Computed values

Task: estimate the PET-OMAD-S (machine-learned potential) result for K2TeCl4Br2 (I4/mmm) (remark: without LO-TO splitting).
Answer: highest zone-center phonon 276 cm-1

Task: estimate the PET-OMAD-S+D3(BJ) (machine-learned potential) result for Al2IBr (C2/m) (remark: without LO-TO splitting).
Answer: highest zone-center phonon 494 cm-1

Task: estimate the PET-OMat-S (machine-learned potential) result for Y2S2Te (P-3m1) (remark: without LO-TO splitting).
Answer: highest zone-center phonon 278 cm-1

Q: What does PET-OMat-S (machine-learned potential) give for Zn2BiSbO6 (R-3) (remark: without LO-TO splitting)?
A: The highest zone-center phonon is 619 cm-1.

Q: What does GGA-PBEsol give for SrScNi2Ga2 (P-3m1) (remark: without LO-TO splitting)?
A: The highest zone-center phonon is 248 cm-1.

Q: What does GGA-PBEsol give for InHfZr2N4 (P2/m) (remark: without LO-TO splitting)?
A: The highest zone-center phonon is 551 cm-1.

Task: estimate the GGA-PBEsol result for Na2AuGaF6 (C2/m) (remark: without LO-TO splitting).
Answer: highest zone-center phonon 569 cm-1

Q: What does PET-MAD-S 1.6 (machine-learned potential) give for La2NTeF (C2/m) (remark: without LO-TO splitting)?
A: The highest zone-center phonon is 497 cm-1.

Q: What does GGA-PBEsol give for B2 TiCu (remark: without LO-TO splitting)?
A: The highest zone-center phonon is 206 cm-1.

Q: What does PET-MAD-S 1.6 (machine-learned potential) give for In3BP4 (R3m) (remark: without LO-TO splitting)?
A: The highest zone-center phonon is 710 cm-1.

Q: What does PET-OMat-S (machine-learned potential) give for Fe6IrPdAl8 (I4/mmm) (remark: without LO-TO splitting)?
A: The highest zone-center phonon is 387 cm-1.

Task: estimate the SevenNet-0 (machine-learned potential) result for AgSeO2F (P21/m) (remark: without LO-TO splitting).
Answer: highest zone-center phonon 797 cm-1

Task: estimate the GGA-PBEsol result for MoPd5 (P-62m) (remark: without LO-TO splitting).
Answer: highest zone-center phonon 234 cm-1

Task: estimate the PET-OMat-S (machine-learned potential) result for ZrMoSi (I4/mmm) (remark: without LO-TO splitting).
Answer: highest zone-center phonon 356 cm-1

Q: What does GGA-PBEsol give for CaHgAs (C2/m) (remark: without LO-TO splitting)?
A: The highest zone-center phonon is 197 cm-1.

Q: What does PET-OMAD-S (machine-learned potential) give for MgAgPt3Si (R3m) (remark: without LO-TO splitting)?
A: The highest zone-center phonon is 365 cm-1.

Q: What does PET-OMat-S (machine-learned potential) give for MgCd6Se5Te2 (R3m) (remark: without LO-TO splitting)?
A: The highest zone-center phonon is 294 cm-1.

Q: What does GGA-PBEsol give for CoNiAs (P4/nmm) (remark: without LO-TO splitting)?
A: The highest zone-center phonon is 343 cm-1.

Q: What does GGA-PBEsol give for LiScSe2 (P3m1) (remark: without LO-TO splitting)?
A: The highest zone-center phonon is 379 cm-1.

Task: estimate the r²SCAN result for Ti7Sn (I4/mmm) (remark: doubtful; without LO-TO splitting).
Answer: highest zone-center phonon 249 cm-1

Q: What does PET-OMAD-S (machine-learned potential) give for YRu (P63/mmc) (remark: without LO-TO splitting)?
A: The highest zone-center phonon is 309 cm-1.

Task: estimate the SG4 result for CuMgAlSe3 (Cm) (remark: without LO-TO splitting).
Answer: highest zone-center phonon 379 cm-1

Task: estimate the PET-OMat-S (machine-learned potential) result for CrPt4NiP (P4/mmm) (remark: without LO-TO splitting).
Answer: highest zone-center phonon 333 cm-1

Q: What does GGA-PBEsol give for Sr2CuAuO4 (C2/m) (remark: without LO-TO splitting)?
A: The highest zone-center phonon is 621 cm-1.